Computed values

[r2SCAN+rVV10] Sr6Bi2P (P2_1/c, monoclinic): net magnetization = 0.00 Bohr magnetons per atom
[r2SCAN] Mg2PtIrO8 (Cmmm, orthorhombic), recoil-free γ-ray resonance absorption by iridium-193: Mössbauer quadrupole splitting of iridium = -3.06 mm/s, Ir-site Vzz = -19.8 ×10²¹ V/m², asymmetry parameter η of the Ir EFG tensor = 0.10
[HSE06 + SOC] ordered SrSe0.8S0.2 (I4/mmm, tetragonal), electrons in the conduction band: absolute Seebeck coefficient S(T = 300 K) at doping level N = 1e+21 cm⁻³ = -29 μV/K
[r2SCAN] NiGa/InGaP2(001) interface: interfacial energy σ = 0.43 J m⁻²
[r2SCAN+rVV10 with HSE06 band edges] K6Na3GaSb4 (P6_3/mmc, hexagonal), sodium-on-potassium antisite defect (Na_K), growth conditions most conducive to defect formation (remark: further charges may be stable): formation energy (charge -2, Fermi level at VBM) = 3.14 eV
[r2SCAN] Ca3Au2 (P4/mbm, tetragonal): Au-site Vzz = -8.94 ×10²¹ V/m², asymmetry parameter η of the Au EFG tensor = 0.79, absolute value of the nuclear quadrupole coupling constant of gold = 118 MHz, highest Au NQR frequency = 65.0 MHz
[r2SCAN] Pt5AuSi (P4/mmm, tetragonal): Au-site Vzz = 3.88 ×10²¹ V/m², asymmetry parameter η of the Au EFG tensor = 0.00, absolute value of the nuclear quadrupole coupling constant of gold = 51.3 MHz, highest Au NQR frequency = 25.7 MHz, Si-site Vzz = 0.24 ×10²¹ V/m²
[r2SCAN] V7Au (I4/mmm, tetragonal), recoil-free γ-ray resonance absorption by gold-197: Mössbauer quadrupole splitting of gold = 0.28 mm/s, Au-site Vzz = 2.63 ×10²¹ V/m², asymmetry parameter η of the Au EFG tensor = 0.00
[G0W0@PBE] KCu4AsS4 (P2_1, monoclinic), based on the r2SCAN crystal structure: calculated direct band gap = 2.22 eV
[r2SCAN] Sc6RuSn2 (P-62m, hexagonal): Curie temperature TC = 30 K, magnetic ordering temperature in the mean-field approximation = 40 K, Curie–Weiss θ = 36 K, width of the magnon spectrum = 159 meV
[r2SCAN + SOC] Ca2BiFeO6 (C2/m, monoclinic): orbital moment μL of Fe for spins parallel to [1 −0.05 0.67] = 0.014 μ_B, orbital moment μL of Fe for spins parallel to [0.12 −0.78 1] = 0.014 μ_B
[r2SCAN] Hg3(AsO4)Br (P2_13, cubic): Hg-site Vzz = -26.6 ×10²¹ V/m², asymmetry parameter η of the Hg EFG tensor = 0.45, absolute value of the nuclear quadrupole coupling constant of mercury = 249 MHz, highest Hg NQR frequency = 128 MHz
[r2SCAN+rVV10] KHg2AlS4 (I222, orthorhombic): absolute value of the nuclear quadrupole coupling constant of mercury = 583 MHz, highest Hg NQR frequency = 293 MHz
[HSE06 + SOC] Bi2Ge3Te6 (R-3m, rhombohedral), electrons in the conduction band: absolute Seebeck coefficient S(T = 900 K) at doping level N = 1e+18 cm⁻³ = 109 μV/K, absolute Seebeck coefficient S(T = 900 K) at doping level N = 1e+19 cm⁻³ = 58 μV/K
[r2SCAN + SOC] cobaltous sulfide (CoS) (P4/nmm, tetragonal): Co orbital moment for magnetization along the c axis = -0.006 μ_B, Co orbital moment for magnetization along the a axis = 0.002 μ_B
[HSE06 + SOC] Cs2Pt3Se4 (Fmmm, orthorhombic), hole carriers: absolute Seebeck coefficient S(T = 900 K) at doping level N = 1e+18 cm⁻³ = 684 μV/K, absolute Seebeck coefficient S(T = 900 K) at doping level N = 1e+19 cm⁻³ = 486 μV/K, absolute Seebeck coefficient S(T = 900 K) at doping level N = 1e+20 cm⁻³ = 294 μV/K, absolute Seebeck coefficient S(T = 900 K) at doping level N = 1e+21 cm⁻³ = 133 μV/K